Computed values

[HSE06 hybrid DFT] (100) ordered CdSn₀.₅Si₀.₅P₂ surface (I4̄, tetragonal), slab thickness = 5.8 Å: avg. NN distance r_NN = 2.361 angstrom, separation of the film's two opposite outermost atomic planes = 5.361 angstrom, separation of the closest pair of atoms = 2.238 angstrom
[r2SCAN meta-GGA] (101̄1) Ni₄Zn surface (R3̄m, rhombohedral), slab thickness = 6.5 Å: avg. NN distance r_NN = 2.393 angstrom, separation of the film's two opposite outermost atomic planes = 5.505 angstrom, separation of the closest pair of atoms = 2.367 angstrom
[r2SCAN+rVV10] 2H-CdI₂, ultrathin sheet, 3-layer slab: avg. NN distance r_NN = 3.001 angstrom, thickness d from the bottommost to the topmost atom = 17.35 angstrom, average interlayer spacing = 6.946 angstrom
[HSE06 hybrid DFT] (112̄0) Y₂LuScO₆ surface (P6̄m2, hexagonal), slab thickness = 3.6 Å: avg. NN distance r_NN = 2.057 angstrom, separation of the film's two opposite outermost atomic planes = 2.240 angstrom, separation of the closest pair of atoms = 1.917 angstrom
[r2SCAN meta-GGA] (101) NiAu surface (P4/nmm, tetragonal), slab thickness = 10.4 Å: avg. NN distance r_NN = 2.498 angstrom, separation of the film's two opposite outermost atomic planes = 8.996 angstrom, separation of the closest pair of atoms = 2.324 angstrom
[r2SCAN meta-GGA] (010) Mg₅Rh₆Te surface (Cmmm, orthorhombic), slab thickness = 13.1 Å: avg. NN distance r_NN = 2.636 angstrom, separation of the film's two opposite outermost atomic planes = 11.49 angstrom, separation of the closest pair of atoms = 2.564 angstrom
[r2SCAN meta-GGA] (001) SrOsO₃ surface (C2/m, monoclinic), slab thickness = 16.4 Å: avg. NN distance r_NN = 2.005 angstrom, separation of the film's two opposite outermost atomic planes = 14.98 angstrom, separation of the closest pair of atoms = 1.732 angstrom
[r2SCAN meta-GGA] (110) Pd₅Ag surface (P4/mmm, tetragonal), slab thickness = 11.7 Å: avg. NN distance r_NN = 2.744 angstrom, separation of the film's two opposite outermost atomic planes = 10.03 angstrom, separation of the closest pair of atoms = 2.720 angstrom
[r2SCAN meta-GGA] (010) Au₄Al surface (Cmmm, orthorhombic), slab thickness = 14.6 Å: avg. NN distance r_NN = 2.599 angstrom, separation of the film's two opposite outermost atomic planes = 12.90 angstrom, separation of the closest pair of atoms = 2.562 angstrom
[r2SCAN meta-GGA] (110) Ti₂RuRh surface (Fm3̄m, cubic), slab thickness = 4.3 Å: avg. NN distance r_NN = 2.513 angstrom, separation of the film's two opposite outermost atomic planes = 2.152 angstrom, separation of the closest pair of atoms = 2.501 angstrom
[DFT (PBEsol)] (112̄0) Co₄ZnGa₃ surface (R3̄m, rhombohedral), slab thickness = 10.0 Å: avg. NN distance r_NN = 2.415 angstrom, separation of the film's two opposite outermost atomic planes = 8.363 angstrom, separation of the closest pair of atoms = 2.369 angstrom
[r2SCAN meta-GGA] (110) Ti₂MoNi surface (P4/mmm, tetragonal), slab thickness = 6.6 Å: avg. NN distance r_NN = 2.571 angstrom, separation of the film's two opposite outermost atomic planes = 4.460 angstrom, separation of the closest pair of atoms = 2.475 angstrom
[DFT (PBEsol)] Ag₂SnSe₃, film, in (010) orientation,, parent-cubic {110} orientation, thickness of about 13 Å, with replacement of the outermost selenium by tellurium: avg. NN distance r_NN = 2.566 angstrom, thickness d from the bottommost to the topmost atom = 11.30 angstrom, nearest-neighbor distance between a substituted site and the rest of the film = 2.695 angstrom
[r2SCAN meta-GGA] Al2O3 (Cmc21), (100) surface, 19.4 Å film: avg. NN distance r_NN = 1.715 angstrom, separation of the film's two opposite outermost atomic planes = 18.32 angstrom, separation of the closest pair of atoms = 1.681 angstrom
[DFT (PBEsol)] Pb4Se3Te (Imm2), (100) surface, 6.2 Å film: avg. NN distance r_NN = 2.856 angstrom, separation of the film's two opposite outermost atomic planes = 3.546 angstrom, separation of the closest pair of atoms = 2.797 angstrom
[DFT (PBEsol)] (112̄0) RuCo₃Ni₃ surface (R3m, rhombohedral), slab thickness = 3.8 Å: avg. NN distance r_NN = 2.323 angstrom, separation of the film's two opposite outermost atomic planes = 2.441 angstrom, separation of the closest pair of atoms = 2.234 angstrom
[r2SCAN meta-GGA] (101) NiCu₄Al₅ surface (P4/mmm, tetragonal), slab thickness = 8.7 Å: avg. NN distance r_NN = 2.486 angstrom, separation of the film's two opposite outermost atomic planes = 7.785 angstrom, separation of the closest pair of atoms = 2.430 angstrom
[HSE06+D3] Al₂Se₅ (C2/m, monoclinic), ultrathin sheet, 2-layer slab: avg. NN distance r_NN = 2.404 angstrom, thickness d from the bottommost to the topmost atom = 10.03 angstrom, average interlayer spacing = 6.539 angstrom
[DFT (PBEsol)] ScNbP (Pnma), (001) surface, 12.3 Å film: avg. NN distance r_NN = 2.560 angstrom, separation of the film's two opposite outermost atomic planes = 10.64 angstrom, separation of the closest pair of atoms = 2.471 angstrom
[r2SCAN meta-GGA] (001) Ba₂Se₃ surface (P1̄, triclinic), slab thickness = 13.0 Å: avg. NN distance r_NN = 2.925 angstrom, separation of the film's two opposite outermost atomic planes = 10.86 angstrom, separation of the closest pair of atoms = 2.453 angstrom
[r2SCAN+rVV10] Cr₂PdTe₆ (P3̄1m, trigonal), ultrathin sheet, thickness 1 layer: avg. NN distance r_NN = 2.697 angstrom, thickness d from the bottommost to the topmost atom = 3.307 angstrom, unit-cell edge length a = 6.404 angstrom
[DFT (PBEsol)] Pt₂Zn₄AlSi, film, in (112̄0) orientation,, thickness t ≈ 10 Å (ordered-cell indices), Rh substitution at the outermost Pt sites: avg. NN distance r_NN = 2.470 angstrom, thickness d from the bottommost to the topmost atom = 8.521 angstrom, nearest-neighbor distance between a substituted site and the rest of the film = 2.248 angstrom
[DFT (PBEsol)] (110) Hf₃Mn₂Fe surface (P4/mmm, tetragonal), slab thickness = 8.8 Å: avg. NN distance r_NN = 2.616 angstrom, separation of the film's two opposite outermost atomic planes = 6.716 angstrom, separation of the closest pair of atoms = 2.546 angstrom
[r2SCAN meta-GGA] (010) TaNbNi surface (Fddd, orthorhombic), slab thickness = 8.4 Å: avg. NN distance r_NN = 2.545 angstrom, separation of the film's two opposite outermost atomic planes = 7.051 angstrom, separation of the closest pair of atoms = 2.468 angstrom